Calculated properties

With r2SCAN, we obtain for AuNb (No. 11) a DOS near E_F (about ±0.2 eV) of 0.816 states/eV per atom and an avg. Fermi velocity v_F of 4.964 10⁵ m/s.
With PBEsol, we obtain for HgAgNaSiSeTe3 (No. 1) a bulk modulus K of 21 GPa.
With LDA, we obtain for SnGe4S2Se3 (No. 160) (remark: doubtful: it includes the strain energy of another functional's geometry) an enthalpy of formation of -0.37 eV per atom.
With MACE-MPA-0 (machine-learned potential), we obtain for NiB (Cmcm) (-4.5% uniaxial strain along [010], other dimensions held) a lowest q = 0 optical phonon frequency ν_opt (minus sign if imaginary) of 234.3 cm⁻¹.
With SOGGA, we obtain for Cd2Au5Ag (No. 139) an enthalpy of formation of -0.13 eV per atom.
With RS-DDH+SOC, we obtain for SnB2O3H2 (P31m) (on the lattice of SnB2O3F2) a calculated bandgap energy of 4.26 eV.
With HSE06, we obtain for PbInAu4Ti6 (No. 139) (remark: doubtful: the cells may be in different spin or electronic states, so their differences needn't come from the stated change) an enthalpy of formation of -0.21 eV per atom.
With SG4, we obtain for AlSbAs2 (No. 8) a cell volume per atom of 21.6 Å3/atom.
With HSE06, we obtain for BaAuZn2Sn (I4mm) a DOS near E_F (about ±0.2 eV) of 0.326 states/eV per atom, a Voigt–Reuss–Hill shear modulus of 26.46 GPa, an isotropic Young's modulus in the Voigt–Reuss–Hill (VRH) scheme of 68.38 GPa, an elastic stiffness constant C11 of 102.9 GPa, an elastic stiffness constant C12 of 15.13 GPa and an elastic stiffness constant C13 of 44.21 GPa.
With HSE06, we obtain for TiSi2Se6 (P-31m) a calculated bandgap energy of 0.00 eV.
With r2SCAN+rVV10, we obtain for SnCdAg2STe3 (No. 8) (-3% uniaxial strain along [010], other dimensions held) a strain-induced change in total energy of 6.146 meV atom⁻¹ and a uniaxial stress (tension positive) of -2.141 GPa.
Calculations on WTaC (No. 8) with HSE06 yield a calculated bandgap energy of 0.00 eV.
With PBEsol, we obtain for GaAsSSe3 (No. 1) (remark: doubtful) an average high-frequency dielectric constant of 9.644 and an isotropically averaged refractive index n(λ → ∞) of 3.105.
Calculations on CoW2Ta2 (No. 139) with PBEsol (remark: not the ground state) yield a cell volume per atom of 15.4 Å3/atom.
With r2SCAN, we obtain for lanthanum hafnate (La2Hf2O7) (No. 12) a theoretical density of 6.282 g/cm³, an average nearest-neighbor distance of 2.040 Å, a cell parameter a of 7.094 Å, a lattice constant b of 10.09 Å, a c of 5.615 Å and a conventional-cell β of 100.8 °. In the lab, La2Hf2O7 (pyrochlore, Fd-3m) shows a density of 7.84 g/cm³.
Calculations on Ti2CuAg3 (P-6m2) (+0.75% biaxial strain in the (11-20) plane) with EAM (force field) yield a strain-induced change in total energy of 0.991 meV atom⁻¹ and a ⟨σ_∥⟩ (tension positive) of 1.213 GPa.
With CHGNet 0.3.0 (machine-learned potential), we obtain for SrRh2As2 (I4/mmm) (+3.6% uniaxial strain along [001]) a cell volume per atom of 20.6 Å3/atom.
Calculations on Tl2Zn (No. 140) with PBEsol yield a DOS near E_F (about ±0.2 eV) of 0.434 states/eV per atom.
Calculations on ordered Si0.5Ge0.5O2 (No. 109) with PBEsol (remark: without LO-TO splitting) yield a highest-frequency Γ mode without LO–TO splitting of 878 cm⁻¹.
Calculations on Zr2SiGeO8 (I-4m2) (+1% biaxial strain in the (110) plane) with rigid-ion Morse (force field) yield a strain-induced change in total energy of 2.287 meV atom⁻¹ and a ⟨σ_∥⟩ (tension positive) of 3.174 GPa.
Calculations on Cs2NiF5 (P4/mmm) (-2.4% uniaxial strain along [001]) with HSE06 yield a cell parameter a of 6.503 Å, a c of 4.027 Å, a theoretical density of 4.090 g/cm³, an average nearest-neighbor distance of 2.157 Å, a shortest Cs nearest-neighbour distance of 3.095 Å and a maximum first-shell Cs–neighbour separation r_max of 3.252 Å.
Calculations on Zn2Cu2La (No. 139) (+2% biaxial strain in the (110) plane) with PET-OMAD-S (machine-learned potential) (remark: without LO-TO splitting) yield a highest-frequency Γ mode without LO–TO splitting of 185 cm⁻¹.
With PET-OMAD-S (machine-learned potential), we obtain for AgKSe (No. 129) (+1.8% shear strain between [001] and [110]) a lowest q = 0 optical phonon frequency ν_opt (minus sign if imaginary) of 46.30 cm⁻¹.
With r2SCAN, we obtain for Nb2TaZrGe2 (No. 99) a calculated bandgap energy of 0.00 eV.
With DD-RSH-CAM, we obtain for Li2KPS4 (No. 121) a calculated bandgap energy of 4.63 eV.
With r2SCAN+SOC, we obtain for AlZnAgTi (No. 216) a DOS near E_F (about ±0.2 eV) of 0.595 states/eV per atom and an avg. Fermi velocity v_F of 3.091 10⁵ m/s.
With RPA@r2SCAN, we obtain for K2TiH6 (P-62m) an enthalpy of formation of -0.25 eV per atom.
Calculations on InB3P4 (No. 160) (at 10 GPa) with GFN1-xTB (tight binding) yield a cell volume per atom of 13.6 Å3/atom.
Calculations on Al7P3As2Sb2 (No. 160) with PBEsol (remark: doubtful: the gap is so narrow that the bands may be crossed or inverted) yield a calculated bandgap energy of 0.10 eV.
Calculations on YCuMg5 (P4/mmm) with HSE06 yield a lowest q = 0 optical phonon frequency ν_opt (minus sign if imaginary) of 104.7 cm⁻¹.
Calculations on orthorhombic molybdenum monoboride (-0.5% biaxial strain in the (010) plane) with PET-OMat-S (machine-learned potential) yield a lowest q = 0 optical phonon frequency ν_opt (minus sign if imaginary) of 207.8 cm⁻¹.
Calculations on CuIr (No. 221) with PBEsol yield an enthalpy of formation of 0.32 eV per atom.